HSE06 predicts that a neutral Ga vacancy (site 1 of 2) in MnGa2S3Te (P1) (35-atom cell, from the pure elements) (remark: doubtful: it includes the strain energy of another functional's geometry) has a ΔEf of 3.59 eV. MACE-MPA-0+D3(BJ) (machine-learned potential) predicts that As₃Se₂SCl₃ (R3, no. 146) has a bulk modulus B of 19 GPa. r2SCAN predicts that the BiRhBaO₆(112̄0) surface (P312, no. 149) (t_film = 5.4 Å) (remark: doubtful: it includes the strain energy of another functional's geometry) has a γ_surf of 0.71 J m⁻². r2SCAN gives a neutral vacant iron site (site 3 of 4) in NiFe₇ (R3̄m, no. 166) (calculated in a cell of 32 atoms) an average DOS within approximately ±0.4 eV of the Fermi level of 0.588 states/eV per atom, a spin polarization near the Fermi level of -56.08 %, a net μ_spin per cell of 76.69 μ_B and a maximum local spin moment of 2.997 μ_B. PBEsol predicts that the (111) surface of Mg2Sc6O (Fm-3m) (5.2 Å film) has a γ_surf of 1.31 J m⁻². vdW-DF3-opt1 gives the (110) surface of LiTlSe2 (I-42d) (4.2 Å film) (remark: doubtful: it includes the strain energy of another functional's geometry) a γ_surf of 0.37 J m⁻². r²SCAN+rVV10 predicts that Bi₃Sr₄Li₄Sb (I4mm, no. 107) (remark: doubtful) has a CBM effective mass of 0.53 mₑ. As measured, undoped Nb2Ca2O7 (phase not stated) has a band gap of 4.3 eV (powder). DD-r²SCANH predicts that a barium-for-niobium substitution in pyrochlore Nb₂Ca₂O₇ (1/8 substitution) has a theoretical widest band gap in the vicinity of the Fermi level of 2.217 eV, a theoretical occupied-unoccupied gap of 0.974 eV, a net μ_spin per cell of 3 μ_B and a maximum local spin moment of 0.658 μ_B. DSH predicts that CrCsSe₂ (R3̄m, no. 166) has a theoretical widest band gap in the vicinity of the Fermi level of 2.090 eV, a theoretical occupied-unoccupied gap of 2.090 eV and a maximum local spin moment of 3.310 μ_B. HSE06 gives a chlorine-for-carbon substitution in Al₄CO₄ (Cmc2₁, no. 36) (1/4 substitution) a cell parameter a of 5.676 angstrom, a b-axis length of 8.676 angstrom, a c lattice constant of 9.325 angstrom, an average distance from the dopant site to its 4 nearest neighbors of 2.498 angstrom and a per-atom volume change ΔV/V0 of 2.814 %. N12-SX predicts that the ordered CaCuP₀.₅As₀.₅(112̄0) surface (P6̄m2, no. 187) (t_film = 4.1 Å) (remark: doubtful: it includes the strain energy of another functional's geometry) has a γ_surf of 1.06 J m⁻². PET-OMAD-S (machine-learned potential) gives BaScAuTe3 (P21/m) a Voigt–Reuss–Hill shear modulus of 17.92 GPa, a Hill-averaged Young's modulus of 46.77 GPa, a Poisson's ratio (Hill) of 0.305, a longitudinal wave velocity of the polycrystalline aggregate of 3.001 km s⁻¹, an aggregate shear-wave velocity VS of 1.589 km s⁻¹ and a Debye temperature (elastic) of 170.7 K. MS-B86bl predicts that the (11-20) surface of TaNiSi (R-3m) (3.9 Å film) (remark: doubtful: it includes the strain energy of another functional's geometry) has a γ_surf of 2.05 J m⁻². PET-OMat-S (machine-learned potential) predicts that TiAg₂Cu₂Te₄ (C2, no. 5) has a bulk modulus B of 42 GPa. PBEsol predicts that the (11-20) surface of Co3NiCu3 (R3m) (4.9 Å film) has a theoretical VBM–CBM gap of 0.00 eV. r2SCAN gives ScAl3As4S16 (I-4) a CBM effective mass of 0.76 mₑ. PBEsol gives a (11-20) film of Ga₂Pd₂LaBa (approx. thickness 9 Å, Pb instead of the outermost Ga) an average distance from each atom to its closest neighbor of 2.761 angstrom, a thickness between the outermost atoms of 8.038 angstrom and a nearest-neighbor distance between a substituted site and the rest of the film of 2.745 angstrom. HSE03 predicts that the CoFe₃Ta₂(101̄0) surface (P6₃/mmc, no. 194) (t_film = 12.2 Å) (remark: doubtful: it includes the strain energy of another functional's geometry) has a γ_surf of 2.55 J m⁻². r²SCAN+rVV10+SOC predicts that a neutral scandium antisite on the zinc site (site 1 of 3) in Zn₃IrSc₄ (P4/mmm, no. 123) (32-atom host supercell, chemical potentials taken from the elemental phases) has a ΔEf of 1.98 eV. r2SCAN predicts that AlB2As3 (P3m1) has a cell parameter a of 3.579 angstrom and a c lattice constant of 8.992 angstrom. HSE12+SOC predicts that the HgCd₂Se₂Te(010) surface (Imm2, no. 44) (t_film = 11.1 Å) has an IP of 5.83 eV. SCAN+rVV10 gives a ruthenium-for-tantalum substitution (7-fold site) in Ta₃B₄ (Immm, no. 71) (1/15 substitution) an average DOS within approximately ±0.4 eV of the Fermi level of 0.290 states/eV per atom. r²SCAN+rVV10 predicts that a neutral Co-on-As antisite in CoBiAsO5 (P-1) (32-atom cell) has a net μ_spin per cell of 18 μ_B and a maximum local spin moment of 2.925 μ_B. When bulk TiSi (Pnma) is measured, the band gap is 0 eV (metallic, no gap). HSEsol gives the TiSi(100) surface (Cmmm, no. 65) (t_film = 9.0 Å) a theoretical VBM–CBM gap of 0.00 eV.